DFT results

| compound | space group | system | functional | remark | result |
|---|---|---|---|---|---|
| Ag4MoO4 | #82 | - | r2SCAN meta-GGA | - | calculated least direct gap 0.64 eV |
| HfBr2 | P63/mmc | temperature: 300 | derived from AMSET without the carriers' screening of phonons (r2SCAN's bands fitted to HSE06's, with spin-orbit coupling), and from the phonons' Boltzmann equation (r2SCAN+rVV10) | - | peak figure of merit with holes at 600 K for the lattice scaled from 300 K 0.22 |
| NaVW2S6 | #193 | - | r2SCAN+rVV10 | - | shear modulus 34 GPa; Young's modulus 84 GPa |
| BeB2N2 | R-3m | - | r2SCAN meta-GGA | - | density 2.77 g/cm³; cohesive energy 5.69 eV/atom; states at Fermi level 0.104 per eV per atom |
| ScNb3O6 | #182 | temperature: 300 | r2SCAN meta-GGA | - | lattice thermal conductivity along c at 300 K by the Boltzmann equation in r2SCAN 11.67 W/(m K) |
| Zn3V2O8 | #166 | - | HSE06 hybrid DFT | - | formation energy -2.0 eV per atom |
| ordered Hg0.75Cd0.25Br2 | #166 | - | HSE06 hybrid DFT | - | calculated band gap 2.8 eV |
| MgVO2 | #123 | temperature: 300 | Boltzmann equation in r2SCAN+U | without scattering by spins | mean lattice thermal conductivity in r2SCAN+U at 300 K 41.1 W/(m K); lattice thermal conductivity in its worst direction at 300 K by the Boltzmann equation in r2SCAN+U 35.80 W/(m K); ratio of the best direction's lattice thermal conductivity to the worst's at 300 K by the Boltzmann equation in r2SCAN+U 1.22 |